Calculated properties

Calculations on Al$_{2}$Sn(BO$_{3}$)$_{2}$F$_{2}$ (space group I4$_{1}$/amd) with r2SCAN yield a rms displacement along one axis at 298 K (Al) of 0.071 Å, a rms displacement along one axis at 298 K (Sn) of 0.089 Å, a rms displacement along one axis at 298 K (B) of 0.074 Å, a rms displacement along one axis at 298 K (O) of 0.085 Å and a rms displacement along one axis at 298 K (F) of 0.091 Å.

With r2SCAN, we obtain for SrGaGeH (space group P3m1) a non-polar reference's energy above the crystal of 78.4 meV/atom.

With HSE06, we obtain for the Sn 3d5/2 core level of chalcopyrite cadmium tin diphosphide (space group I$\bar{4}$2d) a binding energy from the valence band top of 482.68 eV.

With r2SCAN, we obtain for wurtzite-derived cadmium germanium nitride a band edge's slope at 300 K (valence edge at a fixed lattice) of 0.28 meV/K, a band edge's zero point shift (valence edge at a fixed lattice) of 128 meV and a band edge's shift at 300 K (valence edge at a fixed lattice) of 179 meV.

Calculations on claudetite I (arsenious oxide) with r²SCAN and r²SCAN+rVV10 yield a highest polar longitudinal frequency of 857 cm-1.

With r²SCAN+U, we obtain for double perovskite Sr$_{2}$MnUO$_{6}$ a rms displacement along one axis at 0 K (Sr) of 0.042 Å, a rms displacement along one axis at 0 K (Mn) of 0.042 Å, a rms displacement along one axis at 0 K (U) of 0.026 Å and a rms displacement along one axis at 0 K (O) of 0.062 Å.

With r²SCAN and HSE06, we obtain for fergusonite-type europium tantalate a static dielectric constant of 19.

Calculations on Cu$_{2}$MgGeTe$_{4}$ (space group I$\bar{4}$2m) with r²SCAN+rVV10 and r²SCAN yield a mean electronic permittivity of 12.38.

With r²SCAN+rVV10, we obtain for Mg2P2Se6 (space group C2/m) (at 600 K) a lattice thermal conductivity within one 100 nm grain (a) of 2.5 W/(m K), a lattice thermal conductivity within one 100 nm grain (b) of 2.4 W/(m K) and a lattice thermal conductivity within one 100 nm grain (c) of 0.66 W/(m K).

Calculations on beta-stannous sulfide (space group Cmcm) with r²SCAN+SOC (remark: The undoped crystal's own electrons and holes change the coefficient by 10 μV/K or more up to 10¹⁸ per cm³ at 600 K and up to 10¹⁹ at 900 K, and the second set's often at heavier doping and lower temperature too. Those values hang on the gap, and on giving electrons and holes the same relaxation time. r2SCAN usually makes a gap too narrow. HSE06 gives these bands a gap of 0.55 eV) yield a undoped Seebeck coefficient (a, 300 K) of 453 μV/K, a undoped Seebeck coefficient (a, 600 K) of 277 μV/K, a undoped Seebeck coefficient (a, 900 K) of 210 μV/K, a undoped Seebeck coefficient (b, 300 K) of -561 μV/K, a undoped Seebeck coefficient (b, 600 K) of -379 μV/K and a undoped Seebeck coefficient (b, 900 K) of -317 μV/K.

Calculations on FrLuMo$_{2}$O$_{8}$ (space group P$\bar{3}$m1) with r²SCAN+U yield an energy above hull of 7 meV/atom, a density of 4.61 g/cm³ and a formation energy with spin-orbit coupling of -2.509 eV/atom.

Calculations on platinum disulphide (space group P6$_{3}$mc) with r²SCAN and r²SCAN+rVV10 yield an electronic permittivity of 12.5, an ionic permittivity of 0.99, a refractive index of 3.53, a birefringence of 1.124, a reflectance below the gap of 0.312 and an electronic polarisability of 11.0 Å³ per formula unit.